1. indium(III) nitride (InN), [112̄0], [11̄00] shear strain component = +3%: r2SCAN+D3(BJ) (remark: doubtful: so small a gap may close between the k-points) computed E_g 0.0 eV; vs experiment: unstrained InN (P63mc): band gap = 0.7 eV (300 K, direct)
2. SrCrO2 (P4/mmm): PBEsol+SOC (remark: not the ground state) computed E_g 0.0 eV